Simulation summary

When a nitrogen–sulfur defect pair (NO–SO) in monoclinic HfO2 (space group No. 14) (charge +1, on the O site with 3 Hf at 2.04 to 2.14 Å, atom: S with 1 N at 1.72 Å and 5 Hf at 2.42 to 3.27 Å, part of the defect) is calculated with PBEsol ΔSCF on r2SCAN geometries (remark: such values missed their lab check, which had only other elements), the S 2p core-level binding energy shift relative to substitutional S on the O site in charge state 0 is 2.04 eV.
We ran r2SCAN ΔSCF on a germanium–sulfur defect pair (GeSi–SSi) in Si (charge 0, atom: S with 3 Si at 2.36 to 2.39 Å and 1 Ge at 2.77 Å, part of the defect) (remark: such values missed their lab check, which had only other elements; one k-point can split like atoms by about 0.3 eV; less sure, as charge may have moved towards the hole) and found that its S 2p core-level binding energy shift relative to substitutional S on the Si site in charge state 0 is -0.09 eV and its final-state relaxation contribution to the S 2p BE shift (reference: S on the Si sublattice at charge 0) is 0.05 eV.
When a sulfur–sulfur defect pair (SO–SO) in alpha-quartz SiO2 (charge 0, atom: S with 2 Si at 2.08 to 2.09 Å, part of the defect) is calculated with r2SCAN ΔSCF (remark: such values missed their lab check, which had only other elements), the S 2p core-level binding energy shift relative to substitutional S on the O site in charge state 0 is 0.01 eV, the initial-state term of ΔEB(S 2p) (reference: S on the O site, defect charge 0) is 0.05 eV and the final-state relaxation contribution to the S 2p BE shift (reference: S on the O sublattice at charge 0) is -0.04 eV.
We ran HSE06 ΔSCF on r2SCAN geometries on a chlorine–hydrogen defect pair (Cl_S–H_i) in 2H-MoS2 (space group No. 194) (2H polytype, at the measured lattice, charge 0, atom: S with 3 Mo at 2.38 to 2.42 Å, 3.7 Å from the defect) (remark: such values missed their lab check, which had only other elements) and found that its S 2p core-level shift relative to the perfect crystal is -0.18 eV.
When S on O's site next to a vacancy of O in wurtzite ZnO (space group P63mc) (charge 0, atom: S with 4 Zn at 2.24 to 2.27 Å, part of the defect) is calculated with PBEsol ΔSCF on r2SCAN geometries (remark: such values missed their lab check, which had only other elements), the S 2p core-level binding energy shift relative to substitutional S on the O site in charge state 0 is 0.00 eV.
We ran PBEsol ΔSCF on r2SCAN geometries on N on Ge's site next to S on Ge's site in diamond-cubic Ge (space group Fd-3m) (at the measured lattice, charge +1, atom: S with 3 Ge at 2.40 Å, part of the defect) (remark: such values missed their lab check, which had only other elements; one k-point can split like atoms by about 0.3 eV; less sure, as charge may have moved towards the hole) and found that its S 2p core-level binding energy shift relative to substitutional S on the Ge site in charge state 0 is 0.36 eV.
We ran PBEsol ΔSCF on r2SCAN geometries on a vacancy–vacancy defect pair (VS–VW) in 2H-WS2 (space group No. 194) (2H polytype, at the measured lattice, charge 0, atom: S with 3 W at 2.35 to 2.43 Å, 3.1 Å from the defect) (remark: such values missed their lab check, which had only other elements) and found that its S 2p core-level shift relative to the perfect crystal is 0.21 eV.